[PW91] Ag6BiSbSe6 [R3] (remark: doubtful: it includes the strain energy of another functional's geometry): energy relative to the composition-weighted average of Ag3SbSe3 and Ag3BiSe3 in their R3c forms = -0.581 meV atom⁻¹